When an isolated pair of neutral Sn and Ba atoms (lowest electronic state found, the interaction energy over the bare nuclei's repulsion) is calculated with scalar-relativistic r²SCAN (remark: not checked against measurements), the screening function (0.8 Å apart) is 0.0153, the screening function (0.9 Å apart) is 0.0109, the screening function (1 Å apart) is 0.00780, the screening function (1.1 Å apart) is 0.00565, the screening function (1.2 Å apart) is 0.00417 and the screening function (1.3 Å apart) is 0.00313. When the gas-phase dissociative electron attachment e⁻ + nPrCOOH → CH2C(O)OH + C2H5⁻ (parent molecule: butyric acid) is calculated with ωB97M-V//ωB97X-D3(BJ) (remark: not checked against measurements), the thermochemical threshold energy at 0 K is 3.86 eV. We ran r²SCAN+rVV10 on the reaction HfI4 → HfI4* (between the inhibitors) at a full inhibitor layer of ethanol (bound by EtOH → C2H5O* + ½ H2; 5.7 per nm²), less one molecule per cell, on bare Ru(0001) (1.57 nm² cell) (remark: not checked against measurements; the inhibitors move aside, over an unknown barrier) and found that its reaction energy (from the separated reactants to the adsorbed products) is -3.64 eV. When Ta$_{i}$ in monoclinic HfO$_2$ (P2$_1$/c, monoclinic) (spin magnetic moments of 1 and 0 μB in charge states 0 and -1, respectively) is calculated with DD-r²SCAN (remark: the host also self-traps holes; such values missed their lab check), the vertical emission energy if radiative (hole capture at charge -1) is 4.96 eV and the vertical photoionization energy (hole release from charge 0) is 6.23 eV. We ran r2SCAN on a Zn atom (neighbours O at 1.94, 1.98, 2.02 and 2.06 Å; nearest metal Zn at 2.64 Å; 3.96 Å from the defect) at an O vacancy holding two H (charge +1; as two H on metals; the missing O was bonded to 1 In and 3 Zn; nearest metals In at 1.9 Å, Zn at 2.1 Å, Zn at 2.2 Å, Zn at 2.4 Å and In at 3.3 Å) in amorphous In-Zn oxide (In:Zn = 1:3) (remark: a learned potential made the glass; the structure isn't a minimum in HSE06; this form is never the stable one in HSE06) and found that its net s spin on the atom (in its PAW sphere) is -0.003 electrons, its net p spin on the atom (in its PAW sphere) is -0.001 electrons and its net d spin on the atom (in its PAW sphere) is 0.011 electrons. We ran LAK on r²SCAN geometries on an O atom (bonded to 2 Ga and 2 Zn; 2.97 Å from the defect) at an O vacancy holding one H (charge +1; as H on metal; the missing O was bonded to 2 Ga and 1 Zn; nearest metals Ga at 1.8 Å, Zn at 2.3 Å, Ga at 2.3 Å, Zn at 3.1 Å and Ga at 3.1 Å) in amorphous In-Ga-Zn-O (In:Ga:Zn = 1:3:6) (remark: such values missed their lab check; a learned potential made the glass) and found that its quadrupole coupling C_Q of ¹⁷O is -3.03 MHz. When 4H-SiC (P63mc) doped with tellurium to 3.0×10²¹ cm⁻³ (6.25% of the carbon sites) (periodic neutral impurity centers of 3m symmetry, hexagonal site with a first shell of 4 Si, pristine r2SCAN lattice vectors, non-SOC calculation) is calculated with LAK on r²SCAN geometries (remark: not checked against measurements; another form is close in energy, and other methods may prefer it; the valence band edge is ill-defined), the shift on doping of the lowest level into which the valence band edge splits is -0.432 eV, the spectral weight of the lowest level into which the valence band edge splits is 58 %, the shift on doping of the second-lowest level into which the valence band edge splits is 1.164 eV and the spectral weight of the second-lowest level into which the valence band edge splits is 34 %. When Al2Ca (Fd-3m) (0.2 at.% excess Al) is calculated with r²SCAN + dilute-defect thermodynamics (remark: this method missed its lab check on diffusion in compounds; a lower path may exist), the effective activation energy at 300 °C of diffusion by the Ca interstitial, formation plus migration is 6.13 eV.